Simulation summary

Compound & Symmetry & Theory & Optical permittivity ε_opt & Wavenumber of the softest optical phonon [cm⁻¹] & Frequency of the highest optical mode at the Γ point (LO–TO splitting included) [cm⁻¹] \\
\hline
Na3NbO4 & C2/m & r2SCAN & 3.51 & -129 & 759 \\